Computed values

Al2AsSb in R3m by r²SCAN (remark: without LO-TO splitting) => highest phonon wavenumber at q = 0 (without LO–TO splitting) 364 cm^-1
PbRb₆O₅ in #107 by MACE-MPA-0 (machine-learned potential) (remark: without LO-TO splitting) => highest phonon wavenumber at q = 0 (without LO–TO splitting) 494 cm^-1
ZrHfCN in #156 by PET-OMat-S (machine-learned potential) (remark: without LO-TO splitting) => highest phonon wavenumber at q = 0 (without LO–TO splitting) 682 cm^-1
Y2ScInN4 in R3m by PET-OMat-S (machine-learned potential) (remark: without LO-TO splitting) => highest phonon wavenumber at q = 0 (without LO–TO splitting) 578 cm^-1
lead monoselenide in #194 by PBEsol (remark: without LO-TO splitting) => highest phonon wavenumber at q = 0 (without LO–TO splitting) 125 cm^-1
sodium tetrachloroindate in #166 by PET-MAD-S 1.6 (machine-learned potential) (remark: without LO-TO splitting) => highest phonon wavenumber at q = 0 (without LO–TO splitting) 323 cm^-1
VNb2CN2 in C2 by PET-MAD-S 1.6 (machine-learned potential) (remark: without LO-TO splitting) => highest phonon wavenumber at q = 0 (without LO–TO splitting) 677 cm^-1
Ru₃Ag in #221, at the lattice parameters of Ru₃Rh by PET-OMat-S (machine-learned potential) (remark: without LO-TO splitting) => highest phonon wavenumber at q = 0 (without LO–TO splitting) 243 cm^-1
Al₂Ga₃As₂Sb₃ in #44 by PET-MAD-S 1.6+D3(BJ) (machine-learned potential) (remark: without LO-TO splitting) => highest phonon wavenumber at q = 0 (without LO–TO splitting) 358 cm^-1
SrBaTi2O6 in Amm2 by PBE (remark: without LO-TO splitting) => highest phonon wavenumber at q = 0 (without LO–TO splitting) 687 cm^-1
TaSbSe₅ in #107 by MACE-MPA-0 (machine-learned potential) (remark: without LO-TO splitting) => highest phonon wavenumber at q = 0 (without LO–TO splitting) 253 cm^-1
NiPtGeSi in #6 by PET-OMat-S (machine-learned potential) (remark: without LO-TO splitting) => highest phonon wavenumber at q = 0 (without LO–TO splitting) 402 cm^-1